Computed values

BaFe3NiP12 (R-3) (start: HSE06) was studied in G0W0 from HSE06 with spin-orbit coupling, where its margin of the class by G0W0 equals 0.29 eV and its inversion energy by G0W0 (negative if inverted) equals 0.29 eV.

Within G0W0 from HSE06 with spin-orbit coupling, Co3Ge4Si3 (Im-3m) (start: HSE06) is found to have a margin of the class by G0W0 of 0.41 eV and an inversion energy by G0W0 (negative if inverted) of 0.41 eV.

Within G0W0 from HSE06 with spin-orbit coupling, chalcopyrite ZnGeSb2 (start: HSE06) is found to have a margin of the class by G0W0 of 0.46 eV and an inversion energy by G0W0 (negative if inverted) of 0.46 eV.

CdHg2AgLiTe4 (P-42m) (start: HSE06) was studied in G0W0 from HSE06 with spin-orbit coupling, where its margin of the class by G0W0 equals 0.49 eV and its inversion energy by G0W0 (negative if inverted) equals 0.49 eV.

Within G0W0's levels and their symmetry (from r2SCAN, with HSE06's spin-orbit coupling), ordered GeSe0.5S0.5 (P2_1/m) (start: r²SCAN) is found to have a margin of the class by G0W0 of 0.26 eV and an inversion energy by G0W0 (negative if inverted) of 0.26 eV.

tin(II) selenide (SnSe) (R-3m) (start: HSE06) was studied in G0W0 from HSE06 with spin-orbit coupling, where its margin of the class by G0W0 equals 0.17 eV and its inversion energy by G0W0 (negative if inverted) equals 0.17 eV.

germanium(II) sulfide (GeS) (C2/m) (start: HSE06) was studied in G0W0 from HSE06 with spin-orbit coupling, where its margin of the class by G0W0 equals 0.60 eV and its inversion energy by G0W0 (negative if inverted) equals 0.60 eV.

MgGa2As2Se4 (R-3m) (start: HSE06) was studied in G0W0 from HSE06 with spin-orbit coupling, where its margin of the class by G0W0 equals 0.91 eV and its inversion energy by G0W0 (negative if inverted) equals 0.91 eV.